First-principles data

Compound, Symmetry, System, Theory, Remark, Result
the reaction SiHF3* → SiF3* + H* on Si-terminated TaSi2(10-12), -, -, r2SCAN+rVV10//rev-vdW-DF2, not checked against measurements, reaction energy (each species adsorbed separately) -0.76 eV
the gas-phase dissociative ionization e⁻ + Ru(EtCp)Me → RuMe⁺ + EtCp + 2 e⁻, -, -, ωB97M-V//ωB97X-D3(BJ), not checked against measurements; a ground state's spin is unsure, thermochemical threshold energy at 0 K 11.40 eV
(100) facet of HfF4, -, "reaction Hf* + 4 F* + 3 Al(CH3)3(g) → Hf vacancy + HfF(CH3)3(g) + 3 AlF(CH3)2(g) at a top Hf atom (originally bonded to 6 F), simulation cell with a 1.52 nm² cross-section parallel to the surface", HSE06-D3(BJ)//r2SCAN+rVV10, r2SCAN+rVV10 missed its lab check on which materials etch, overall reaction energy per atom removed 3.96 eV
3C-SiC, -, "oxygen–boron defect pair (O_{C}–B_{Si}), most stable configuration of each charge state", HSE06, not checked against measurements, "change in formation energy at a hydrostatic volume change of -1.5% (charge +1, Fermi level at the valence band top) -147 meV; change in formation energy at a hydrostatic volume change of +1.5% (charge +1, Fermi level at the valence band top) 139 meV; change in formation energy at -2% biaxial strain in the (001) plane in the most favourable orientation (charge +1, Fermi level at the valence band top) -197 meV; change in formation energy at +2% biaxial strain in the (001) plane in the most favourable orientation (charge +1, Fermi level at the valence band top) 375 meV; change in formation energy at -1% strain under uniaxial stress along [110] in the most favourable orientation (charge +1, Fermi level at the valence band top) -62 meV; change in formation energy at +1% strain under uniaxial stress along [110] in the most favourable orientation (charge +1, Fermi level at the valence band top) 41 meV"
α-cristobalite SiO2(101) at a surface fluorine density of 4.9 nm⁻², -, "ligand transfer F* + Hacac → acac* + HF, which hands acac to a top Si atom (originally bonded to 3 O and 1 F), simulation cell with a 1.63 nm² cross-section parallel to the surface", r2SCAN+rVV10, -, O-Si distance at the transition state (a bond that the reaction forms) 1.66 Å; H-F distance at the transition state (a bond that the reaction forms) 1.10 Å; H-O distance at the transition state (a bond that the reaction breaks) 1.24 Å; F-Si distance at the transition state (a bond that the reaction breaks) 2.15 Å; lower bound on the transition state's imaginary frequency 179 cm-1
InGaZnO4, P2/m, "tungsten substitutional on indium, chemically ordered cations, lowest-energy relaxed structure in each charge state", r²SCAN, the supercell may bias an open shell's anisotropy; not checked against measurements, "slope of the formation energy with tensile biaxial strain in the (001) plane (charge +1, Fermi level at the valence band top) 90 meV/%; slope of the formation energy with tensile strain under uniaxial stress along [100] (charge +1, Fermi level at the valence band top) 1 meV/%"
Mo(NH2)Cl4* → Mo(HCl)(NH)Cl3* on the Mo/N-terminated β-Mo2N(001) surface, -, -, optB88-vdW//rev-vdW-DF2, the same calculation in rev-vdW-DF2 missed its lab check, activation barrier from the adsorbed reactant 1.67 eV
Mo(CH2CHCHCH2)3/Mo(110) adsorption system, -, -, rev-vdW-DF2, "some starts fell apart, so it may be short-lived", shortest bond from adsorbate Mo to surface Mo 2.37 Å; shortest bond from adsorbate C to surface Mo 2.18 Å; shortest bond from adsorbate H to surface Mo 1.93 Å; longest C-C bond length within the adsorbate 1.52 Å; longest C-H bond length within the adsorbate 1.18 Å; longest Mo-C bond length within the adsorbate 2.53 Å
GaAs, -, "boron substitutional on gallium, Δμi = 0 for all elements, relative to the elemental phases", HSE06, not checked against measurements, formation energy with Fermi level in mid gap 1.71 eV; most stable charge with Fermi level in mid gap 0.00 e; formation energy with Fermi level at valence band top (charge 0) 1.71 eV
gas-phase electron-impact dissociative ionization SiH2(SH) + e⁻ → SH⁺ + SiH2 + 2e⁻, -, -, PBE0-D3(BJ)//ωB97X-D3(BJ), not checked against measurements, thermochemical threshold energy at 0 K 13.42 eV
"surface reaction AlF2I_ads → AlFI_ads + F_ads on RhAl(110), Al/Rh termination", -, -, rev-vdW-DF2, -, Al-F distance in the transition state (breaking bond) 2.99 Å; magnitude of the transition state's imaginary frequency (rigid slab) 83 cm-1; net Bader charge on the adsorbate in the transition state -0.56 e; zero-point correction to the forward barrier -0.02 eV
gaseous GaC5H15N2 in the saturated vapor over solid Ga2(NMe2)4(Me)2, -, "molecular crystal, SG P21/c, 4 f.u./primitive cell, disordered structure treated as ordered", r2SCAN-D4//rev-vdW-DF2, "the same calculation in rev-vdW-DF2 missed its lab check on differences between like compounds; melting and decomposition are ignored; this method overstates metal-organics' vapor pressures, on average over tenfold", mole fraction (at the temperature where the vapor pressure is 1 Torr) 8.9e-07
hydroxylated m-ZrO2(-111) surface (4.5 bridging OH/nm²), -, "tricarbonyl(trimethylenemethane)ruthenium adsorbed on a full inhibitor layer of 3-hexyne (bound by hexyne + H* → C6H11*; 3.0 per nm²), less one molecule per cell,, cell footprint 1.33 nm²", optB88-vdW//r2SCAN+rVV10, not checked against measurements; includes a rearrangement of the surface; the reference layer relaxed to a lower form, molecular adsorption energy (negative if bound) -0.76 eV
"layered hexagonal phase of AlN with an indium cation fraction of 8.33%, constrained to stay flat", -, "epitaxial constraint: wurtzite-phase (0001), biaxial strain 0%, single quasirandom configuration, Al44In4N48", LDA, not checked against measurements, lattice constant a 3.121 Å; lattice constant c 4.474 Å
Cu2O(100) slab with 5.6 bridge-bonded OH per nm² (native Cu oxide model), -, "bis(ethylcyclopentadienyl)ruthenium adsorbed on a full inhibitor layer of (dimethylamino)trimethylsilane (bound by SiMe3(NMe2) + H* → SiC3H9* + C2H7N; 2.8 per nm²), cell footprint 1.43 nm²", r2SCAN+rVV10, -, shortest distance from the molecule's Ru to an inhibitor's H 3.14 Å; height of the precursor's Ru above the undisturbed layer's top heavy atom 3.7 Å; net Bader charge of the adsorbed molecule 0.01 e
amorphous InGaZnO_x (In/Ga/Zn molar ratio 3/1/1), -, "In atom (bonded to 5 O; 2.50 Å from the defect) at an O vacancy holding one H (charge -1; as H on metal; the missing O was bonded to 3 In and 1 Ga; nearest metals Ga at 1.4 Å, In at 2.0 Å, In at 2.5 Å, In at 3.6 Å and Ga at 3.9 Å)", LAK on r2SCAN geometries, "such values missed their lab check, which had only other elements; a learned potential made the glass; metals trap two of the electrons, and in HSE06 such forms are almost never as stable as charge +1", quadrupole coupling C_Q of ¹¹⁵In -211 MHz
reaction RhF6* + Si* → RhF5* + SiF* on Si-terminated MnP-type RhSi(011) (axes b < a < c), -, -, RPBE//rev-vdW-DF2, this method puts whole depositions too far uphill, reaction energy (each species adsorbed separately) -2.11 eV
pristine (0001) face of the α polymorph of Al2O3, -, "ordered monolayer of the thiol C11H24S (R-SH → RS* + H*, R = undecyl, H* on a surface anion), 5.11 molecules per square nanometre, with 1 in the computational cell", BEEF-vdW on rev-vdW-DF2 geometries, this kind of calculation missed its lab check; such changes were mostly too negative, "change in work function on coating (the step in the vacuum level, with no band bending) 0.63 eV"
reaction Ir(CH3CH(CH2)CH3)F5* → Ir(CH3C(CH2)CH3)F5* + H* on Al/Ir-terminated IrAl(110), -, -, harmonic transition-state theory on optB88-vdW//rev-vdW-DF2, the same calculation in rev-vdW-DF2 missed its lab check on barriers; a bond is so stretched that an adsorbate may be little more than its pieces, log10 of the forward rate constant in s⁻¹ (200 °C) 6.3; log10 of the forward rate constant in s⁻¹ (300 °C) 7.5; log10 of the forward rate constant in s⁻¹ (400 °C) 8.4
cyclo[C(CH2)CHCHCHCH]* + * → cyclo[C(CH)CHCHCHCH]* + H* over Ir(111), -, -, non-spin-polarized r2SCAN+rVV10//rev-vdW-DF2, the same calculation in rev-vdW-DF2 missed its lab check; these minima needn't be the lowest, forward barrier from the local minimum just before the transition state 1.105 eV; reverse barrier from the local minimum just after the transition state 0.404 eV
neutral Te atom interacting with a neutral Au atom in vacuum, -, "lowest electronic state found, head-on collision, vs. center-of-mass energy", scalar-relativistic LDA, not checked against measurements, distance of closest approach (at 1000 eV) 0.769 Å; distance of closest approach (at 3000 eV) 0.566 Å
clean W(110) surface, -, "reaction Hf(NMe2)4 → C8H23HfN4* + H* (by C-H scission; Hf(NMe2)4 = tetrakis(dimethylamido)hafnium) at a full inhibitor layer of chlorotrimethylsilane (bound by SiMe3Cl → SiC3H9* + Cl*; 2.0 per nm²), less one molecule per cell,, cell footprint 1.48 nm²", optB88-vdW//r2SCAN+rVV10, "not checked against measurements; an unconfirmed saddle; the inhibitors move aside, over an unknown barrier", "transition-state energy (relative to the separated reactants) -1.75 eV; activation barrier (from the adsorbed state) 0.48 eV; shift of the transition-state energy by the inhibitor (inhibited less uninhibited surface, each at its best site) 1.17 eV"
gas-phase dissociation IrCp(C2Me2) → IrCp + MeC≡CMe, -, C2Me2: 2-butyne, B2GP-PLYP-D3(BJ)//ωB97X-D3(BJ), not checked against measurements, bond dissociation energy at 0 K 4.63 eV
a-SiBCN containing 8 at.% H (Si28B24N54C8H10 cell), -, "one triplet O2 molecule, lowest-energy site in one cell, centered 3 Å from the nearest atom of the pristine glass, shortest contact O–H 2.94 Å", rev-vdW-DF2 on r2SCAN+rVV10 geometries, not checked against measurements; the glass is a bond-switching model; bonds of the glass change; the search can miss sites where the gas takes an electron or reacts; counted from a lower form of the glass, "solution energy (from the free gas, negative if bound) -0.32 eV"
"Ge-doped InGaZnO4 (R3m, 6.25% of In sites, 7.7×10²⁰ cm⁻³)", -, "crystalline, separate Ga and Zn layers, periodic dopants (q = 0), undoped r2SCAN cell, w/o SOC", LAK on r2SCAN geometries, the same calculation in HSE06 missed its lab check, optical effective mass along c (undoped host with as many electrons in rigid bands) 0.400 m_e; optical effective mass perpendicular to c (undoped host with as many electrons in rigid bands) 0.391 m_e
wurtzite AlN with Mg on 16.7% of the cation sites and V on 8.33% of the cation sites, -, "stress-free, one quasi-random Al36Mg8V4N48 cell", HSE06, not checked against measurements, lattice constant a 3.154 Å; lattice constant c 5.003 Å
gaseous CCl3I, -, name: trichloroiodomethane, binary-encounter-Bethe (BEB) theory on Hartree-Fock orbitals with an ωB97M-V threshold, not checked against measurements, peak total electron-impact ionization cross section 15.7 Å²; electron energy at the peak of the ionization cross section 66 eV
wurtzite BeO with Mg on 41.7% of the cation sites, -, "stress-free, one quasi-random Be28Mg20O48 cell", PBEsol, not checked against measurements, static permittivity perpendicular to c (at fixed strain) 8.81; static permittivity along c (at fixed strain) 9.80; optical permittivity perpendicular to c 3.12; optical permittivity along c 3.16
CuAu-ordered GaAlAs2, P-4m2, "Cl on As's site, an ordered alloy", r²SCAN, -, Bader charge of the Cl atom (defect charge +2) -0.88 e; Bader charge of the Cl atom (defect charge 0) -0.94 e; Bader charge of the Cl atom (defect charge -1) -0.95 e
the (103) twin boundary in C54 TiSi2, -, with a the shortest axis and c the longest, r²SCAN, -, shortest Si-Si distance 2.47 Å; shortest Si-Ti distance 2.50 Å; shortest Ti-Ti distance 2.66 Å
a free-standing (011) film of 8 cation layers cut from monoclinic (P21/c) Hf0.5Zr0.5O2, -, "Hf and Zr in alternate planes, at -3% biaxial strain, bare", r2SCAN+rVV10, not checked against measurements, "surface energy (mean of both faces, relative to the equally strained crystal) 1.87 J/m2; energy relative to the bulk monoclinic (P21/c) phase without strain 583.4 meV per cation; energy of the equally strained crystal that it was cut from relative to the bulk monoclinic (P21/c) phase without strain 66.3 meV per cation; magnitude of the difference between its faces' vacuum levels 0.09 eV"
otherwise clean silicon (001)-(2×1) surface, -, "reaction BCl* → B* + Cl* (decomposition of an adsorbed fragment; the group's Cl moves to a surface Si atom that is two bonds from its site) bridging the two atoms of one dimer (Si and Si), cell cross-section 2.36 nm² parallel to the surface", transition-state theory on r2SCAN+rVV10, this method missed its lab check on barriers, log10 of the rate constant of crossing the barrier in s⁻¹ (400 °C) 3.6; log10 of the rate constant of crossing the barrier in s⁻¹ (600 °C) 5.6; log10 of the rate constant of crossing the barrier in s⁻¹ (800 °C) 6.8; log10 of the rate constant of crossing the barrier in s⁻¹ (1000 °C) 7.7